Simulation summary

When Hf0.5Zr0.5O2:Ti (Pca2₁, Ti on 3.12% of cation sites) (stress-free, one quasi-random Zr16Hf15TiO64 cell, lowest unconstrained path found for polarization reversal in 32 formula units) is calculated with r²SCAN+rVV10 (remark: not checked against measurements; its saddle is one of uniform reversal), the transition-state energy for polarization switching, relative to the initial polar state is 53.7 meV per formula unit.

When the reaction BH3(g) + Cl* → BH2* + HCl(g) (exchange with a surface group; the two bonds swap partners) at a surface Si atom on (001)-oriented silicon with a chemisorbed chlorine adlayer (2×1 reconstruction) (2.36 nm² cell) is calculated with HSE06-D3(BJ)//r²SCAN+rVV10 with a ωB97M-V cluster correction (remark: not checked against measurements), the energy change on reactant adsorption (adsorbed minus separated) is -0.19 eV, the ΔE from infinitely separated reactants to infinitely separated products is 0.79 eV, the energy of reaction with all products still adsorbed, relative to the isolated reactants is 0.42 eV and the volatile by-product desorption energy is 0.37 eV.

When the reaction [C4H9S]* + Hf(NMe2)4 → NMe2* + [C4H9S]Hf(NMe2)3 (Hf(NMe2)4 = tetrakis(dimethylamido)hafnium) at a full inhibitor layer of butanethiol (bound by BuSH + OH* → C4H9S* + H2O; 5.7 per nm²) on wurtzite CoO(0001) with 5.7 bridging OH per nm² (a model of cobalt's native oxide) (1.40 nm² cell) is calculated with optB88-vdW//r²SCAN+rVV10 (remark: not checked against measurements; from a constrained structure, not a true saddle; this method nearly closes the oxide's gap), the ΔE‡ relative to the separated reactants is 7.67 eV and the reaction barrier from the adsorbed state is 8.45 eV.

We ran rev-vdW-DF2//r²SCAN+rVV10 on the ligand transfer O* + SOCl2 → O-SOCl* + Cl*, which hands Cl to a top Ni atom (originally bonded to 5 O) on unpassivated NiO(100) surface (1.38 nm² cell) (remark: not checked against measurements) and found that its ΔE_rxn (separated reactants → product) is -1.41 eV.

When the reaction HfCp2Me2 → HfC11H13* + CH3* (HfCp2Me2 = bis(cyclopentadienyl)dimethylhafnium) on clean (111) facet of Cu (0.88 nm² cell, gas at 10 Pa) is calculated with transition-state theory on optB88-vdW//r²SCAN+rVV10 (remark: r2SCAN+rVV10 missed its lab check on sticking probabilities; from a constrained structure, not a true saddle; with estimated vibrations), the log k (base 10, k in s⁻¹) for the surface reaction from the adsorbed state at 250 °C is 3.6.

When an O atom (bonded to 1 In and 2 Ga; 2.04 Å from the defect) at interstitial H (charge +1; as a hydroxyl; nearest metals In at 2.4 Å, Ga at 2.5 Å, In at 2.6 Å, Ga at 3.0 Å and Ga at 3.4 Å) in indium gallium oxide (amorphous, 1 In per 5 Ga) is calculated with r²SCAN (remark: not checked against measurements; a learned potential made the glass; without the cell's charged background, about 0.2 eV higher per unit of positive charge; with the core hole its sign may differ), the initial-state contribution to the O 1s binding energy shift from the average over O atoms in the defect-free film is -0.71 eV and the initial-state O 1s core-level binding energy shift relative to the same atom in the defect-free structure is 0.01 eV.

We ran HSE on the H-H pair (H_{i}–H_{i}) in orthorhombic HfO2 (hafnium oxide) (Pca21) (charge +1, spin 1/2, about C1 symmetry, nucleus: Hf with 7 O at 2.03 to 2.27 Å, 4.65 Å from the atom with the most spin) (remark: hardly checked against measurements for such a metal; this charge is never the stable one; the electron may be partly the host's own; the orbital term is left out, and may be large; the isotropic part lacks core polarization) and found that its hafnium-177 hyperfine interaction tensor eigenvalue closest to zero is 21.8 MHz, its ¹⁷⁷Hf HFC principal value Aii (second largest in magnitude) is 22.4 MHz and its hafnium-177 hyperfine interaction tensor eigenvalue farthest from zero is 24.3 MHz.

When a Si dangling bond (Si_2O≡Si•) near the interface of the HfO2/SiO2 stack with Si(001) (model 2) (0.5 Å into the Si from interface 1, the upper (001) face of Si against SiO2, total charge +1, reaction: Si-H + H on an anion → bare Si + H2) is calculated with r²SCAN + harmonic transition-state theory (remark: one path at one site in one model; only H's modes are counted; no tunnelling; the same calculation in HSE06 missed its lab check), the kinetic isotope effect on the reverse rate constant, kH/kD, at 125 °C is 1.9 and the kinetic isotope effect on the reverse rate constant, kH/kD, at 400 °C is 2.0.

We ran PBE0-D3(BJ)//ωB97X-D3(BJ) on gaseous SnOF2 (name: difluorooxotin) (remark: not checked against measurements) and found that its ionization energy without geometry relaxation is 11.03 eV, its adiabatic ionisation potential (AIP) is 10.64 eV, its vertical electron affinity is 1.82 eV, its adiabatic electron affinity (AEA) is 3.11 eV and its vertical electron detachment energy of the anion is 4.01 eV.

We ran B3LYP-D4/C-PCM with no outer waters on aqueous [Zr(OH)2(H2O)6]²⁺ (dodecahedral, singlet) and found that its O-H bond distance (most positive H) is 0.972 angstrom, its ZPVE is 458.8 kJ mol⁻¹ and its coordination number of Zr is 8.

We ran r²SCAN on iridium on a rhodium site at a coherent twin boundary (CTB) on (111) in cubic Rh (rhodium) (Fm-3m) (remark: not checked against measurements) and found that its E_seg at the site nearest the fault plane, negative for binding is 0.008 eV and its minimum segregation energy among sites near the fault, negative if attractive is -0.007 eV.

When the gas-phase reaction Ru(acac)2(CO)2 + NH3 → Ru(NH2)(acac)(CO)2 + Hacac (acac: acetylacetonato) is calculated with r²SCAN-D4//PBE0-D3(BJ) (remark: not checked against measurements; the saddle lies below the separated products; a lower saddle may have been missed; the barrier from the reactants' complex may be much higher), the enthalpy of activation at 298 K (one step, relative to separated reactants) is 95.8 kJ mol⁻¹.